Lu2Ir2Be (Immm); GGA-PBEsol; lowest plasma frequency of any direction: 3.24 eV; highest plasma frequency of any direction: 5.48 eV; root-mean-square Fermi velocity: 5.62 10⁵ m/s; resistivity times mean free path: 17.3 10⁻¹⁶ Ω m²; resistivity times mean free path, along the best axis: 10.9 10⁻¹⁶ Ω m²; resistivity times mean free path, along the worst axis: 24.8 10⁻¹⁶ Ω m²
La2Ru2I (P63/mmc); GGA-PBEsol; lowest plasma frequency of any direction: 0.99 eV; highest plasma frequency of any direction: 2.66 eV; root-mean-square Fermi velocity: 2.18 10⁵ m/s; resistivity times mean free path: 22.4 10⁻¹⁶ Ω m²; resistivity times mean free path, along the best axis: 16.1 10⁻¹⁶ Ω m²; resistivity times mean free path, along the worst axis: 104.7 10⁻¹⁶ Ω m²
TiP-type HfAs (P6_3/mmc); r²SCAN; lowest plasma frequency of any direction: 2.33 eV; highest plasma frequency of any direction: 3.35 eV; root-mean-square Fermi velocity: 4.80 10⁵ m/s; resistivity times mean free path: 27.8 10⁻¹⁶ Ω m²; resistivity times mean free path, along the best axis: 23.9 10⁻¹⁶ Ω m²; resistivity times mean free path, along the worst axis: 41.1 10⁻¹⁶ Ω m²
orthorhombic YNaSi2 (Amm2); r²SCAN; lowest plasma frequency of any direction: 1.61 eV; highest plasma frequency of any direction: 2.37 eV; root-mean-square Fermi velocity: 4.26 10⁵ m/s; resistivity times mean free path: 60.6 10⁻¹⁶ Ω m²; resistivity times mean free path, along the best axis: 42.1 10⁻¹⁶ Ω m²; resistivity times mean free path, along the worst axis: 81.8 10⁻¹⁶ Ω m²
tetragonal PdZr3 (P4/mmm); GGA-PBE; lowest plasma frequency of any direction: 3.69 eV; highest plasma frequency of any direction: 4.14 eV; root-mean-square Fermi velocity: 3.93 10⁵ m/s; resistivity times mean free path: 12.8 10⁻¹⁶ Ω m²; resistivity times mean free path, along the best axis: 12.1 10⁻¹⁶ Ω m²; resistivity times mean free path, along the worst axis: 14.6 10⁻¹⁶ Ω m²
tetragonal YSrS2 (P4/nmm); GGA-PBE; lowest plasma frequency of any direction: 1.05 eV; highest plasma frequency of any direction: 4.44 eV; root-mean-square Fermi velocity: 6.80 10⁵ m/s; resistivity times mean free path: 25.8 10⁻¹⁶ Ω m²; resistivity times mean free path, along the best axis: 17.9 10⁻¹⁶ Ω m²; resistivity times mean free path, along the worst axis: 224.1 10⁻¹⁶ Ω m²
hexagonal Cu2Y2I (P-6m2); r²SCAN; lowest plasma frequency of any direction: 0.90 eV; highest plasma frequency of any direction: 3.22 eV; root-mean-square Fermi velocity: 4.21 10⁵ m/s; resistivity times mean free path: 29.8 10⁻¹⁶ Ω m²; resistivity times mean free path, along the best axis: 21.1 10⁻¹⁶ Ω m²; resistivity times mean free path, along the worst axis: 163.1 10⁻¹⁶ Ω m²
CaC2 (Immm); GGA-PBE; lowest plasma frequency of any direction: 2.26 eV; highest plasma frequency of any direction: 5.22 eV; root-mean-square Fermi velocity: 4.89 10⁵ m/s; resistivity times mean free path: 18.2 10⁻¹⁶ Ω m²; resistivity times mean free path, along the best axis: 11.3 10⁻¹⁶ Ω m²; resistivity times mean free path, along the worst axis: 45.5 10⁻¹⁶ Ω m²
tetragonal BiCa3F4 (P4/mmm); r²SCAN+rVV10; lowest plasma frequency of any direction: 0.06 eV; highest plasma frequency of any direction: 5.17 eV; root-mean-square Fermi velocity: 12.77 10⁵ m/s; resistivity times mean free path: 35.2 10⁻¹⁶ Ω m²; resistivity times mean free path, along the best axis: 23.5 10⁻¹⁶ Ω m²; spin polarisation of the current, negative for the minority spin: 0.0 %
hexagonal Ir3CaB4 (P6_3/m); GGA-PBEsol; lowest plasma frequency of any direction: 1.28 eV; highest plasma frequency of any direction: 3.75 eV; root-mean-square Fermi velocity: 2.88 10⁵ m/s; resistivity times mean free path: 27.7 10⁻¹⁶ Ω m²; resistivity times mean free path, along the best axis: 11.9 10⁻¹⁶ Ω m²; resistivity times mean free path, along the worst axis: 81.9 10⁻¹⁶ Ω m²
Ti3In4 (P4/mbm); GGA-PBEsol; lowest plasma frequency of any direction: 1.78 eV; highest plasma frequency of any direction: 2.28 eV; root-mean-square Fermi velocity: 1.70 10⁵ m/s; resistivity times mean free path: 25.5 10⁻¹⁶ Ω m²; resistivity times mean free path, along the best axis: 19.1 10⁻¹⁶ Ω m²; resistivity times mean free path, along the worst axis: 30.5 10⁻¹⁶ Ω m²
NiAs-type ZrTe (P6_3/mmc); GGA-PBE; lowest plasma frequency of any direction: 2.64 eV; highest plasma frequency of any direction: 2.69 eV; root-mean-square Fermi velocity: 4.10 10⁵ m/s; resistivity times mean free path: 33.0 10⁻¹⁶ Ω m²; resistivity times mean free path, along the best axis: 32.7 10⁻¹⁶ Ω m²; resistivity times mean free path, along the worst axis: 33.2 10⁻¹⁶ Ω m²
orthorhombic IrCaB2 (Pnma); GGA-PBEsol; lowest plasma frequency of any direction: 2.29 eV; highest plasma frequency of any direction: 3.27 eV; root-mean-square Fermi velocity: 2.20 10⁵ m/s; resistivity times mean free path: 15.5 10⁻¹⁶ Ω m²; resistivity times mean free path, along the best axis: 11.7 10⁻¹⁶ Ω m²; resistivity times mean free path, along the worst axis: 21.7 10⁻¹⁶ Ω m²
hexagonal PdSrP (P-6m2); GGA-PBEsol; lowest plasma frequency of any direction: 0.66 eV; highest plasma frequency of any direction: 5.89 eV; root-mean-square Fermi velocity: 6.33 10⁵ m/s; resistivity times mean free path: 15.9 10⁻¹⁶ Ω m²; resistivity times mean free path, along the best axis: 10.7 10⁻¹⁶ Ω m²; resistivity times mean free path, along the worst axis: 639.2 10⁻¹⁶ Ω m²
rhombohedral Cu3S8 (R-3); r²SCAN; lowest plasma frequency of any direction: 4.04 eV; highest plasma frequency of any direction: 4.21 eV; root-mean-square Fermi velocity: 4.14 10⁵ m/s; resistivity times mean free path: 12.6 10⁻¹⁶ Ω m²; resistivity times mean free path, along the best axis: 12.2 10⁻¹⁶ Ω m²; resistivity times mean free path, along the worst axis: 13.3 10⁻¹⁶ Ω m²
cubic Ir2LiB (Fm-3m); GGA-PBE; lowest plasma frequency of any direction: 9.19 eV; highest plasma frequency of any direction: 9.19 eV; root-mean-square Fermi velocity: 7.63 10⁵ m/s; resistivity times mean free path: 4.9 10⁻¹⁶ Ω m²; resistivity times mean free path, along the best axis: 4.9 10⁻¹⁶ Ω m²; resistivity times mean free path, along the worst axis: 4.9 10⁻¹⁶ Ω m²
cubic Ag3Pt (Pm-3m); r²SCAN; lowest plasma frequency of any direction: 7.18 eV; highest plasma frequency of any direction: 7.18 eV; root-mean-square Fermi velocity: 10.34 10⁵ m/s; resistivity times mean free path: 10.6 10⁻¹⁶ Ω m²; resistivity times mean free path, along the best axis: 10.6 10⁻¹⁶ Ω m²; resistivity times mean free path, along the worst axis: 10.6 10⁻¹⁶ Ω m²
orthorhombic NiCa2Se (Cmcm); r²SCAN; lowest plasma frequency of any direction: 0.37 eV; highest plasma frequency of any direction: 2.82 eV; root-mean-square Fermi velocity: 4.21 10⁵ m/s; resistivity times mean free path: 49.0 10⁻¹⁶ Ω m²; resistivity times mean free path, along the best axis: 23.5 10⁻¹⁶ Ω m²; spin polarisation of the current, negative for the minority spin: 0.0 %
monoclinic Zr2SeS2 (C2/m); r²SCAN; lowest plasma frequency of any direction: 2.93 eV; highest plasma frequency of any direction: 4.01 eV; root-mean-square Fermi velocity: 4.72 10⁵ m/s; resistivity times mean free path: 19.2 10⁻¹⁶ Ω m²; resistivity times mean free path, along the best axis: 15.8 10⁻¹⁶ Ω m²; resistivity times mean free path, along the worst axis: 25.5 10⁻¹⁶ Ω m²
LiPtH2 (R-3m); r²SCAN; lowest plasma frequency of any direction: 0.58 eV; highest plasma frequency of any direction: 6.83 eV; root-mean-square Fermi velocity: 8.66 10⁵ m/s; resistivity times mean free path: 14.1 10⁻¹⁶ Ω m²; resistivity times mean free path, along the best axis: 9.4 10⁻¹⁶ Ω m²; spin polarisation of the current, negative for the minority spin: 0.0 %
hexagonal ZnSrSi (P6_3/mmc); GGA-PBEsol; lowest plasma frequency of any direction: 1.10 eV; highest plasma frequency of any direction: 2.53 eV; root-mean-square Fermi velocity: 4.18 10⁵ m/s; resistivity times mean free path: 49.4 10⁻¹⁶ Ω m²; resistivity times mean free path, along the best axis: 37.7 10⁻¹⁶ Ω m²; resistivity times mean free path, along the worst axis: 130.6 10⁻¹⁶ Ω m²
rhombohedral BiPbRh3S2 (R-3m); GGA-PBEsol; lowest plasma frequency of any direction: 2.37 eV; highest plasma frequency of any direction: 2.72 eV; root-mean-square Fermi velocity: 2.40 10⁵ m/s; resistivity times mean free path: 19.9 10⁻¹⁶ Ω m²; resistivity times mean free path, along the best axis: 18.2 10⁻¹⁶ Ω m²; resistivity times mean free path, along the worst axis: 24.4 10⁻¹⁶ Ω m²
rhombohedral Au2Sr3Te2 (R-3m); GGA-PBE; lowest plasma frequency of any direction: 0.03 eV; highest plasma frequency of any direction: 2.39 eV; root-mean-square Fermi velocity: 7.78 10⁵ m/s; resistivity times mean free path: 107.5 10⁻¹⁶ Ω m²; resistivity times mean free path, along the best axis: 71.7 10⁻¹⁶ Ω m²; spin polarisation of the current, negative for the minority spin: 0.0 %
rhombohedral SnY2Te (R-3m); r²SCAN; lowest plasma frequency of any direction: 2.00 eV; highest plasma frequency of any direction: 2.19 eV; root-mean-square Fermi velocity: 5.97 10⁵ m/s; resistivity times mean free path: 66.5 10⁻¹⁶ Ω m²; resistivity times mean free path, along the best axis: 64.0 10⁻¹⁶ Ω m²; resistivity times mean free path, along the worst axis: 72.1 10⁻¹⁶ Ω m²